optB88-vdW//rev-vdW-DF2 predicts that an adsorbed layer of phosphorus atoms on the Si termination of hexagonal-phase MoSi2(10-11) (1.07 nm² cell) (remark: not checked against measurements; the surface itself rearranges; at best metastable in rev-vdW-DF2; lies above a mixture of thinner and denser layers in rev-vdW-DF2) has an adlayer formation energy per adsorbate at 15.9/nm², with gaseous PH3 and H2 as reference states of -0.24 eV. rev-vdW-DF2 predicts that an adlayer of CH on Mo(321) (1.11 nm² cell) has an adlayer formation energy per adsorbate at 0.9/nm², with gaseous CH4 and H2 as reference states of 0.41 eV, an adlayer formation energy per adsorbate at 3.6/nm², with gaseous CH4 and H2 as reference states of 0.35 eV, an adlayer formation energy per adsorbate at 5.4/nm², with gaseous CH4 and H2 as reference states of 0.34 eV and an adlayer formation energy per adsorbate at 7.2/nm², with gaseous CH4 and H2 as reference states of 0.40 eV. r2SCAN+rVV10//rev-vdW-DF2 gives CHC adsorbed on Ru(10-15) (1.35 nm² cell) an adlayer formation energy per adsorbate at 0.7/nm², with gaseous CH4 and H2 as reference states of 1.45 eV, an adlayer formation energy per adsorbate at 3.0/nm², with gaseous CH4 and H2 as reference states of 1.68 eV, an adlayer formation energy per adsorbate at 4.4/nm², with gaseous CH4 and H2 as reference states of 1.82 eV, an adlayer formation energy per adsorbate at 5.9/nm², with gaseous CH4 and H2 as reference states of 1.95 eV, an adlayer formation energy per adsorbate at 7.4/nm², with gaseous CH4 and H2 as reference states of 2.09 eV and an adlayer formation energy per adsorbate at 8.1/nm², with gaseous CH4 and H2 as reference states of 2.26 eV. rev-vdW-DF2 predicts that an adlayer of Al(CH3) on Rh(111) (1.01 nm² cell) (remark: not checked against measurements) has an adsorbate formation energy averaged over the layer, 9.9 nm⁻², with chemical potentials set by Al(s), CH4(g) and H2(g) of -1.14 eV and an adsorbate formation energy averaged over the layer, 11.9 nm⁻², with chemical potentials set by Al(s), CH4(g) and H2(g) of -0.60 eV. optB88-vdW//rev-vdW-DF2 gives an adlayer of CH3CH(CH3)O on Si-terminated C49-TiSi2(021) (axes a < c < b) (1.36 nm² cell) (remark: not checked against measurements; a forced packing, past saturation; may be far too high, as forms that rebuild the surface were set aside) an average formation energy per adsorbate at a coverage of 7.4 nm⁻², relative to gas-phase CH4, H2O and H2 of 1.78 eV. rev-vdW-DF2 predicts that an adlayer of atomic Al on Ir(111) (1.03 nm² cell) (remark: not checked against measurements) has a ΔE_f per adsorbate at 1.0 nm^-2 vs. Al(s), mean of -1.25 eV, a ΔE_f per adsorbate at 3.9 nm^-2 vs. Al(s), mean of -1.27 eV, a ΔE_f per adsorbate at 5.8 nm^-2 vs. Al(s), mean of -1.31 eV, a ΔE_f per adsorbate at 7.8 nm^-2 vs. Al(s), mean of -1.29 eV, a ΔE_f per adsorbate at 9.7 nm^-2 vs. Al(s), mean of -1.28 eV and a ΔE_f per adsorbate at 11.6 nm^-2 vs. Al(s), mean of -1.24 eV. RPBE//rev-vdW-DF2 predicts that the CH3O* adlayer on Ni–Si-terminated NiSi(010) (cell axes b < a < c) (1.16 nm² cell) (remark: not checked against measurements) has an average formation energy per adsorbate at a coverage of 0.9 nm⁻², relative to gas-phase CH4, H2O and H2 of 0.45 eV, an average formation energy per adsorbate at a coverage of 1.7 nm⁻², relative to gas-phase CH4, H2O and H2 of 0.49 eV, an average formation energy per adsorbate at a coverage of 3.5 nm⁻², relative to gas-phase CH4, H2O and H2 of 0.57 eV, an average formation energy per adsorbate at a coverage of 5.2 nm⁻², relative to gas-phase CH4, H2O and H2 of 0.57 eV and an average formation energy per adsorbate at a coverage of 6.9 nm⁻², relative to gas-phase CH4, H2O and H2 of 0.64 eV. r2SCAN+rVV10//rev-vdW-DF2 gives an adlayer of NH on Ni(111) (0.85 nm² cell) (remark: not checked against measurements; its magnetic state may differ from rev-vdW-DF2's) an adlayer formation energy per adsorbate at 7.1/nm², with gaseous NH3 and H2 as reference states of -0.04 eV. RPBE//rev-vdW-DF2 predicts that an adlayer of dmap on Ni-terminated δ-Ni2Si(100) (axes b < a < c) (1.57 nm² cell, dmap: 1-dimethylamino-2-propoxide) (remark: not checked against measurements) has a mean formation energy per adsorbate at 0.6 per nm², referenced to CH4(g), H2O(g), NH3(g) and H2(g) of 5.10 eV, a mean formation energy per adsorbate at 1.3 per nm², referenced to CH4(g), H2O(g), NH3(g) and H2(g) of 5.23 eV, a mean formation energy per adsorbate at 1.9 per nm², referenced to CH4(g), H2O(g), NH3(g) and H2(g) of 5.42 eV, a mean formation energy per adsorbate at 2.5 per nm², referenced to CH4(g), H2O(g), NH3(g) and H2(g) of 5.83 eV and a mean formation energy per adsorbate at 3.2 per nm², referenced to CH4(g), H2O(g), NH3(g) and H2(g) of 6.19 eV.